Simulation summary

Within r²SCAN, C on Si's site in α-Si3N4 (P31c) (on the 6c site with 4 N neighbours at a mean 1.74 Å) is found to have a distance between C and its nearest neighbor N in the 0 charge state of 1.50 Å, a distance of the C atom from the lattice site, charge 0 of 0.08 Å, a distance between C and its nearest neighbor N in the -1 charge state of 1.43 Å, a distance of the C atom from the lattice site, charge -1 of 0.54 Å, a distance between C and its nearest neighbor N in the -2 charge state of 1.47 Å and a distance of the C atom from the lattice site, charge -2 of 1.07 Å.

Within r²SCAN+rVV10, tetragonal (P42/nmc) ZrO2 with Ge on 12.5% of the cation sites, with the dopants filling adjacent cation planes in turn, normal to the polar phase's b axis (stress-free, Zr28Ge4O64 cell) is found to have an effective coordination number of germanium of 4.0, a d$_{mean}$(Ge), bond length of 1.783 Å, an effective coordination number of zirconium of 6.9, a d$_{mean}$(Zr), bond length of 2.161 Å, an effective coordination number of oxygen of 2.9 and a d$_{mean}$(O), bond length of 2.071 Å.

Within LDA on r²SCAN geometries, slip by [001] on (110) in cubic nickel monoaluminide (Pm$\bar{3}$m, #221) (ε$_∥$ = +2% (biaxial, in-plane, tension positive)) (remark: not checked against measurements) is found to have an unstable stacking fault energy γ$_{usf}$ with relaxation only normal to the slip plane of 1360 mJ/m².

Within r²SCAN, polar orthorhombic (Pca21) HfO$_2$ with Ce on 37.5% of the cation sites (fully relaxed, single Hf$_{20}$Ce$_{12}$O$_{64}$ SQS) (remark: the polar phase is strongly distorted) is found to have a lattice parameter a of 5.362 Å, a lattice constant b of 5.206 Å and a lattice constant c of 5.228 Å.

the reaction Al(Me-amd)(C2H5)2* → Al(C2H5)2* + Me-amd* on Al-terminated θ-CuAl2(001) (Me-amd: N,N'-dimethylacetamidinate) was studied in rev-vdW-DF2 (remark: this method puts whole depositions too far uphill), where its ΔE$_{rxn}$ (species adsorbed separately) equals 0.21 eV.

the 96° (1 1 $\bar{3}$)/($\bar{1}$ 2 0) asymmetric grain boundary in C54-TiSi$_2$ (with a the shortest axis and c the longest) was studied in r²SCAN (remark: not checked against measurements; a lower structure may exist), where its grain boundary energy equals 1.43 J m-2.

gaseous Cu(acac)(NH3) (name: (acetylacetonato)(ammine)copper) was studied in ωB97M-V without VV10//ωB97X-D3(BJ) (remark: not checked against measurements), where its mean static electronic polarizability ⟨α⟩ equals 16.0 Å3.

Within transition-state theory with Eckart tunneling on PW6B95-D3(BJ)//ωB97X-D3(BJ), the homogeneous gas-phase protolytic reaction between TaCl$_5$ and N$_2$H$_4$ producing Ta(NH$_2$NH)Cl$_4$ and HCl (remark: the same calculation in ωB97M-V missed its lab check on rates; overstated, as the saddle lies below the reactants) is found to have a log₁₀ of the rate coefficient in cm³ molecule⁻¹ s⁻¹ at 100 °C in the high-pressure limit of -15.0, a log₁₀ of the rate coefficient in cm³ molecule⁻¹ s⁻¹ at 200 °C in the high-pressure limit of -15.1, a log₁₀ of the rate coefficient in cm³ molecule⁻¹ s⁻¹ at 300 °C in the high-pressure limit of -15.1 and a log₁₀ of the rate coefficient in cm³ molecule⁻¹ s⁻¹ at 400 °C in the high-pressure limit of -15.1.

An In atom (neighbours O at 2.05, 2.08 and 2.08 Å; nearest metal In at 3.21 Å; 3.77 Å from the defect) with the most spin in its sphere at an O vacancy holding one H (charge 0; as H on metal; the missing O was bonded to 3 In; nearest metals In at 2.1 Å, In at 2.1 Å, In at 3.1 Å, In at 3.7 Å and Ga at 3.7 Å) in a-InGaZnO (In:Ga:Zn = 10:1:1) was studied in LAK on r²SCAN geometries (remark: a learned potential made the glass; it may ionize in a larger cell; this form is never the stable one in HSE06), where its s-like net spin within the atom's PAW radius equals 0.172 electrons, its p-orbital spin population in the atom's PAW sphere equals 0.079 electrons and its d spin density integrated over the atom's PAW sphere equals -0.004 electrons.

Within GGA-PBEsol, HfO$_2$ in the polar orthorhombic Pca2_1 phase (film orientation (011), biaxial strain +3%, switching mode uniform, path via Pbcm with O through the cation planes) (remark: not checked against measurements) is found to have a barrier height for polarization switching of 160.8 meV per formula unit and a spontaneous polarization P$_s$ (half the switched charge along c) of 73.8 μC cm⁻².

The C vacancy at the Si core of the basal 90° Shockley partial in SiC (P63mc) (4H polytype, Burgers vector 1/3⟨1-100⟩, line along ⟨11-20⟩, glide plane (0001), core structure: glide set, with the double-period reconstruction, one defect per 12.3 Å of line) was studied in dielectric-dependent r²SCAN hybrid on r²SCAN geometries (remark: the same calculation in r2SCAN missed its lab check in Si), where its defect–dislocation binding energy at midgap E$_F$, q = 0 at the core and q = +2 in the bulk, positive for attraction equals 2.43 eV.

Within DFT-LDA, tetragonal (P42/nmc) HfO$_2$ co-doped with 3.12 at.% Gd and 3.12 at.% Ta (cation basis) (fully relaxed, single Hf$_{30}$GdTaO$_{64}$ SQS) (remark: not checked against measurements; the cell is held, and may deform if free) is found to have an average high-frequency dielectric constant ε$_∞$ of 5.23.